Relaxed structures from a DFT study of interstitial H near the interface of Al2O3 on Ge(001)

They can include metastable forms and reference structures, such as a clean host or a free molecule. Learned potentials proposed many of the starting structures, and made any amorphous part.

A periodic cell (Al52Ge96H5O90, charge +1), relaxed in HSE06:
243
Lattice="11.3521 0 0 0 11.3521 0 0.9681 0.4424 29.8057" pbc="T T T"
O 8.556 8.726 0.065
Ge 2.058 1.96 0.527
Ge 4.389 4.233 0.494
Ge 5.023 10.566 0.45
Ge 7.473 1.427 0.673
Ge 10.605 4.883 0.751
Ge 1.084 6.551 0.803
Ge 7.48 7.45 0.828
Ge 9.889 9.705 0.869
Ge 3.354 0.322 1.903
Ge 5.978 2.938 1.92
Ge 0.312 3.044 1.94
Ge 3.081 5.752 1.964
Ge 5.855 8.804 1.995
Ge 8.857 5.861 2.114
Ge 0.25 8.478 2.078
Ge 8.784 0.076 2.176
Ge 1.761 10.129 3.231
Ge 4.479 7.263 3.343
Ge 10.291 1.561 3.394
Ge 7.343 4.413 3.376
Ge 4.641 1.604 3.509
Ge 1.77 4.322 3.479
Ge 7.354 10.018 3.548
Ge 10.199 7.24 3.633
Ge 0.368 0.142 4.787
Ge 8.806 2.982 4.79
Ge 5.942 5.86 4.79
Ge 3.093 8.693 4.773
Ge 5.991 0.141 4.918
Ge 3.172 2.958 4.917
Ge 0.324 5.757 4.886
Ge 8.783 8.661 4.984
Ge 1.739 1.531 6.296
Ge 7.423 1.575 6.288
Ge 4.569 4.438 6.272
Ge 10.22 4.368 6.266
Ge 7.351 7.211 6.312
Ge 1.71 7.255 6.255
Ge 4.527 10.064 6.255
Ge 10.261 10.119 6.268
Ge 3.147 0.115 7.705
Ge 8.844 0.165 7.709
Ge 0.286 2.961 7.683
Ge 5.983 3.002 7.685
Ge 3.14 5.842 7.685
Ge 8.81 5.793 7.688
Ge 0.284 8.658 7.683
Ge 5.942 8.662 7.692
Ge 4.564 1.561 9.113
Ge 10.244 1.574 9.139
Ge 1.707 4.403 9.1
Ge 7.412 4.386 9.116
Ge 10.213 7.231 9.118
Ge 4.545 7.251 9.117
Ge 1.709 10.065 9.097
Ge 7.388 10.078 9.106
Ge 6.005 0.169 10.548
Ge 3.092 2.943 10.528
Ge 8.81 2.974 10.549
Ge 5.997 5.834 10.487
Ge 11.652 5.824 10.546
Ge 3.1 8.648 10.511
Ge 8.789 8.649 10.544
Ge 11.679 11.5 10.512
Ge 4.555 4.41 11.837
Ge 4.504 10.089 11.885
Ge 10.234 10.117 11.894
Ge 1.682 1.528 12.026
Ge 7.436 1.564 12.015
Ge 10.256 4.363 11.959
Ge 7.368 7.213 11.986
Ge 1.697 7.28 11.985
Ge 5.932 3.043 13.3
Ge 3.16 5.789 13.28
Ge 5.88 8.686 13.306
Ge 8.858 5.788 13.371
Ge 11.621 8.766 13.37
Ge 3.127 11.426 13.418
Ge 8.951 11.52 13.412
Ge 11.552 2.891 13.465
Ge 7.369 10.091 14.611
Ge 4.641 1.505 14.716
Ge 1.781 4.342 14.679
Ge 7.448 4.313 14.776
Ge 4.5 7.214 14.76
Ge 10.239 7.307 14.751
Ge 1.635 10.123 14.961
Ge 10.095 1.658 15.12
Ge 6.433 0.493 15.966
Ge 11.791 5.887 15.966
Ge 6.254 6.034 15.996
Ge 8.56 8.563 16.044
Ge 3.118 2.817 16.096
Ge 2.776 8.286 16.19
Ge 7.877 2.477 16.381
Ge 11.869 0.479 16.508
O 7.463 7.213 16.686
O 1.773 1.871 17.032
H 10.965 5.178 17.04
O 1.614 6.967 16.98
H 5.912 11.492 17.348
O 6.339 3.169 17.394
O 9.068 9.491 17.408
O 3.574 3.523 17.657
O 5.728 5.857 17.725
O 3.396 9.019 17.667
O 8.628 2.291 18.057
O 6.43 9.13 18.137
O 11.542 11.204 18.089
Al 5.17 4.232 18.41
Al 1.748 2.976 18.541
Al 6.602 7.331 18.49
H 1.938 8.904 18.514
O 1.475 4.833 18.713
Al 4.778 9.17 18.695
Al 1.161 6.753 18.832
O 1.077 8.615 18.889
Al 6.979 2.417 18.976
O 11.339 2.866 18.972
Al 8.297 9.356 18.991
O 5.717 1.271 19.214
O 10.822 6.246 19.385
O 8.108 7.562 19.384
Al 11.45 10.046 19.397
Al 9.789 2.137 19.509
O 5.097 7.698 19.614
O 6.488 3.943 19.755
Al 11.18 4.484 19.912
O 4.251 4.838 19.86
O 9.988 9.162 19.868
O 4.447 10.363 19.959
O 7.647 10.628 20.051
O 2.481 2.894 20.174
Al 2.548 4.81 20.177
Al 5.996 11.318 20.228
O 8.05 1.86 20.348
O 2.261 6.679 20.306
Al 9.745 7.415 20.323
O 10.225 0.586 20.55
O 9.7 3.719 20.577
O 1.328 10.703 20.696
Al 5.514 4.456 21.14
Al 3.072 10.468 21.11
O 0.999 4.774 21.265
Al 4.854 7.77 21.338
Al 8.474 11.648 21.379
Al 8.375 3.134 21.576
Al 11.588 0.447 21.686
O 5.561 6.161 21.741
O 11.099 7.396 21.72
Al 1.231 6.488 21.755
O 8.753 6.906 21.8
Al 2.711 2.374 21.867
O 3.448 0.621 22.028
O 3.554 8.927 21.994
O 6.282 11.53 21.996
O 4.549 3.28 22.066
O 6.341 8.472 22.128
O 0.959 1.883 22.327
O 7.266 4.283 22.322
Al 7.092 6.846 22.314
O 8.821 1.689 22.55
O 8.496 10.328 22.697
Al 4.914 0.579 23.066
Al 9.991 7.088 23.056
Al 6.794 9.844 23.168
O 11.284 10.874 23.169
O 1.81 6.519 23.355
O 2.584 3.206 23.502
Al 4.299 3.427 23.824
Al 3.843 9.037 23.795
O 5.116 10.332 23.823
O 7.413 6.417 23.983
Al 9.779 10.235 23.984
Al 0.903 2.679 24.052
Al 7.124 4.552 24.109
O 10.427 5.777 24.184
O 9.983 8.44 24.171
O 4.848 1.799 24.316
Al 8.89 1.832 24.273
O 10.321 2.883 24.406
O 4.448 7.567 24.382
O 7.388 2.749 24.538
O 5.315 4.749 24.521
Al 0.853 5.908 24.606
O 2.594 10.008 24.639
Al 1.053 10.911 24.583
O 7.139 9.09 24.857
O 9.045 11.559 24.973
O 1.329 1.227 25.061
O 0.883 4.241 25.156
Al 9.983 4.396 25.364
Al 4.919 6.315 25.447
Al 7.661 7.443 25.404
O 8.195 4.683 25.646
O 11.215 10.043 25.572
Al 10.74 8.228 25.918
O 12.099 7 26.003
Al 5.206 1.445 26.064
O 6.606 11.697 26.17
Al 7.345 3.213 26.307
Al 6.446 9.949 26.309
O 9.077 7.602 26.414
Al 3.256 10.153 26.382
O 3.734 0.582 26.465
O 6.353 6.858 26.48
O 2.769 3.109 26.675
O 3.772 5.873 26.714
Al 8.429 11.65 26.712
Al 2.135 1.447 26.775
O 5.716 2.942 26.808
O 8.559 2.116 26.852
Al 0.913 3.843 26.939
O 4.888 9.596 26.944
O 10.463 4.051 27.026
O 2.769 8.511 26.957
Al 2.154 6.843 27.241
O 1.699 10.969 27.215
O 7.956 9.933 27.318
Al 11.279 10.541 27.439
O 11.945 2.173 27.478
Al 3.426 4.373 27.642
O 10.75 8.863 27.637
O 10.007 11.719 27.565
Al 10.155 2.262 27.751
O 1.75 5.115 27.839
Al 9.019 8.634 27.954
Al 6.403 6.813 28.295
Al 3.881 8.603 28.437
O 6.232 5.187 28.894
O 8.012 7.448 28.906
H 5.55 10.504 28.909
O 2.593 1.361 28.996
O 2.553 7.317 28.96
Al 2.138 11.038 28.992
O 5.257 7.794 29.059
H 10.991 5.033 29.187
O 11.78 10.763 29.292
O 9.581 2.587 29.395
O 3.937 3.783 29.376
O 3.303 9.922 29.435
O 7.306 0.744 29.69

A periodic cell (Al52Ge96H5O90, charge -1), relaxed in HSE06:
243
Lattice="11.3521 0 0 0 11.3521 0 0.9681 0.4424 29.8057" pbc="T T T"
O 8.538 8.743 0.077
Ge 5.014 10.574 0.45
Ge 2.057 1.958 0.533
Ge 4.39 4.237 0.5
Ge 7.469 1.431 0.691
Ge 10.6 4.894 0.755
Ge 1.081 6.558 0.828
Ge 7.471 7.457 0.833
Ge 9.88 9.713 0.875
Ge 3.349 0.329 1.907
Ge 5.974 2.948 1.929
Ge 0.306 3.046 1.932
Ge 3.079 5.752 1.975
Ge 5.845 8.81 1.99
Ge 8.847 5.87 2.111
Ge 0.24 8.489 2.087
Ge 8.78 0.08 2.188
Ge 1.754 10.145 3.23
Ge 4.475 7.274 3.343
Ge 10.286 1.572 3.395
Ge 7.336 4.428 3.378
Ge 4.632 1.613 3.511
Ge 1.759 4.321 3.479
Ge 7.342 10.02 3.549
Ge 10.184 7.247 3.632
Ge 0.365 0.158 4.789
Ge 8.802 2.998 4.785
Ge 5.938 5.877 4.792
Ge 3.092 8.713 4.764
Ge 5.982 0.149 4.914
Ge 3.163 2.966 4.92
Ge 0.31 5.763 4.877
Ge 8.773 8.669 4.986
Ge 1.698 7.275 6.22
Ge 1.733 1.544 6.303
Ge 7.415 1.589 6.269
Ge 10.21 4.38 6.269
Ge 4.558 4.456 6.265
Ge 7.344 7.224 6.32
Ge 4.52 10.08 6.259
Ge 10.255 10.131 6.261
Ge 3.144 0.134 7.714
Ge 8.833 0.184 7.687
Ge 0.279 2.977 7.688
Ge 5.978 3.014 7.666
Ge 8.805 5.807 7.694
Ge 3.118 5.875 7.652
Ge 0.288 8.669 7.661
Ge 5.937 8.682 7.697
Ge 4.568 1.59 9.112
Ge 10.226 1.578 9.127
Ge 1.699 4.449 9.078
Ge 7.394 4.393 9.106
Ge 10.229 7.249 9.103
Ge 4.509 7.275 9.094
Ge 1.703 10.069 9.089
Ge 7.391 10.109 9.098
Ge 5.946 5.841 10.441
Ge 6.004 0.192 10.548
Ge 3.104 3.018 10.491
Ge 8.8 2.983 10.539
Ge 3.094 8.672 10.523
Ge 8.823 8.687 10.508
Ge 11.659 11.499 10.491
Ge 11.656 5.851 10.555
Ge 7.344 7.248 11.848
Ge 1.679 1.588 11.915
Ge 10.237 4.376 11.948
Ge 4.534 4.461 11.873
Ge 4.51 10.121 11.89
Ge 10.262 10.114 11.928
Ge 7.434 1.585 12.027
Ge 1.703 7.298 12.012
Ge 8.743 5.808 13.249
Ge 5.909 8.653 13.239
Ge 5.929 3.081 13.31
Ge 3.081 11.526 13.324
Ge 11.566 2.878 13.416
Ge 3.18 5.865 13.358
Ge 11.664 8.78 13.435
Ge 8.951 11.523 13.421
Ge 1.73 4.363 14.648
Ge 10.123 7.271 14.615
Ge 7.344 10.094 14.582
Ge 4.612 1.538 14.691
Ge 7.429 4.365 14.783
Ge 4.476 7.397 14.806
Ge 1.798 10.164 14.935
Ge 10.15 1.629 15.122
Ge 11.445 5.689 15.83
Ge 6.411 0.513 15.93
Ge 6.223 6.118 15.96
Ge 8.553 8.569 16.009
Ge 3.904 9.512 16.03
Ge 3.07 2.842 16.076
Ge 7.964 2.469 16.333
Ge 0.619 0.431 16.488
H 10.574 4.747 16.698
O 7.453 7.255 16.697
O 0.916 6.857 16.85
O 1.771 1.907 17.072
H 5.961 11.537 17.344
O 6.372 3.133 17.394
O 9.091 9.472 17.384
O 3.562 3.549 17.648
O 5.778 5.844 17.712
O 3.461 9.055 17.748
O 8.716 2.321 18.048
O 11.718 11.016 18.039
O 6.48 9.137 18.248
Al 5.255 4.216 18.38
H 2.135 8.599 18.443
Al 0.859 6.642 18.525
Al 6.619 7.313 18.527
Al 1.858 3.095 18.567
Al 4.819 9.148 18.806
O 1.634 5.032 18.863
Al 7.06 2.394 18.952
O 11.435 2.991 19.015
O 1.324 8.345 19.003
Al 8.339 9.335 18.972
O 5.813 1.239 19.235
Al 11.661 9.851 19.335
O 10.736 6.161 19.421
O 8.148 7.552 19.41
Al 9.871 2.186 19.516
O 5.11 7.635 19.64
O 6.623 3.92 19.758
O 4.376 4.755 19.835
O 10.124 9.095 19.812
O 4.514 10.375 20.028
Al 11.239 4.509 20.061
O 7.747 10.608 20.078
O 2.516 2.971 20.231
Al 6.077 11.28 20.249
O 8.133 1.84 20.332
Al 2.713 4.887 20.33
Al 9.764 7.397 20.351
O 10.296 0.638 20.554
O 9.781 3.695 20.681
O 1.386 10.648 20.681
Al 5.627 4.397 21.139
O 2.936 6.557 21.072
Al 3.128 10.457 21.137
O 1.083 4.894 21.334
Al 4.527 7.446 21.3
Al 8.584 11.636 21.356
Al 8.402 3.09 21.579
Al 11.65 0.409 21.658
O 11.199 7.345 21.743
O 5.646 6.084 21.753
O 8.787 6.96 21.849
Al 2.746 2.371 21.884
Al 1.405 6.536 21.965
O 3.514 8.951 22.036
O 6.303 11.503 22.026
O 3.464 0.63 22.053
O 4.579 3.27 22.077
O 6.263 8.479 22.15
O 0.995 1.858 22.335
O 7.283 4.19 22.345
Al 7.077 6.945 22.308
O 8.835 1.653 22.564
O 8.535 10.31 22.689
Al 4.935 0.576 23.081
Al 10.061 7.079 23.072
Al 6.79 9.845 23.123
O 11.311 10.857 23.163
O 2.596 3.219 23.515
O 1.752 6.641 23.616
Al 4.317 3.43 23.824
Al 3.881 9.04 23.786
O 5.133 10.351 23.878
O 7.408 6.409 23.974
Al 9.793 10.225 23.98
Al 0.919 2.663 24.061
Al 7.128 4.554 24.102
O 10.402 5.762 24.245
O 10.03 8.432 24.19
O 4.848 1.802 24.33
Al 8.887 1.811 24.276
O 10.318 2.864 24.426
O 4.45 7.566 24.408
O 5.321 4.74 24.543
O 7.393 2.731 24.563
Al 1.073 10.893 24.58
O 2.612 9.999 24.657
Al 12.141 5.895 24.752
O 7.156 9.092 24.85
O 9.053 11.545 24.989
O 1.337 1.213 25.072
O 0.882 4.208 25.196
Al 9.953 4.363 25.392
Al 7.653 7.44 25.389
Al 4.916 6.308 25.457
O 11.233 10.047 25.591
O 8.177 4.674 25.668
Al 10.729 8.236 25.95
Al 5.196 1.441 26.07
O 12.033 6.968 26.151
O 6.601 11.703 26.176
Al 7.327 3.202 26.317
Al 6.437 9.951 26.279
O 9.058 7.618 26.42
Al 3.261 10.133 26.382
O 3.735 0.567 26.48
O 6.354 6.855 26.485
O 2.767 3.084 26.695
O 3.776 5.858 26.736
Al 8.417 11.649 26.722
Al 2.135 1.425 26.785
O 5.696 2.939 26.826
O 8.538 2.114 26.893
Al 0.915 3.816 26.972
O 2.772 8.493 26.976
O 4.893 9.586 26.955
O 10.458 4.03 27.052
O 1.705 10.955 27.233
Al 2.153 6.826 27.284
O 7.932 9.943 27.326
Al 11.277 10.552 27.446
O 11.94 2.146 27.5
Al 3.444 4.348 27.646
O 9.996 11.718 27.581
O 10.721 8.888 27.658
Al 10.145 2.251 27.772
O 1.765 5.083 27.871
Al 8.993 8.649 27.955
Al 6.403 6.812 28.294
Al 3.888 8.599 28.445
O 6.238 5.187 28.901
O 8.007 7.453 28.911
H 5.544 10.523 28.903
O 2.602 1.35 29.007
O 2.558 7.311 28.985
Al 2.141 11.028 29.004
O 5.26 7.786 29.07
H 10.991 5.062 29.185
O 11.779 10.772 29.304
O 9.589 2.584 29.42
O 3.95 3.772 29.383
O 3.305 9.911 29.451
O 7.301 0.755 29.7
